Calculated properties

According to SevenNet-0 (machine-learned potential), SnMg3SrN4 (space group Cm) has a compression modulus of 97 GPa. According to DFT (PBEsol), Na4K2Rb2Se3S (space group I4mm) has a compression modulus of 22 GPa. At the DFT (PBEsol) level, Cu3Ir (space group Pmmm) shows a compression modulus of 209 GPa. According to DFT (PBEsol), Fe2YS3 (space group P-3m1) (remark: not the ground state) has a compression modulus of 91 GPa. At the PET-MAD-S 1.6+D3(BJ) (machine-learned potential) level, SnZnCl6 (space group R-3) shows a compression modulus of 39 GPa. According to DFT (PBEsol), CuInAl3GaS8 (space group R3m) has a compression modulus of 90 GPa. According to rVV10, Ti2Se3Te (space group P-6m2) has a compression modulus of 38 GPa. At the MACE-MPA-0 (machine-learned potential) level, BaPt3Ni2 (space group P6/mmm) shows a compression modulus of 132 GPa. According to rVV10, TiAs2O6H2 (space group P-3) has a compression modulus of 38 GPa. According to DFT (PBEsol), AuKCsP (space group Ama2) has a compression modulus of 21 GPa. At the PET-MAD-S 1.6+D3(BJ) (machine-learned potential) level, In6P4SbAs (space group Cm) shows a compression modulus of 61 GPa. At the PET-OMat-S (machine-learned potential) level, PdCoGe2Si2 (space group R-3m) shows a compression modulus of 118 GPa.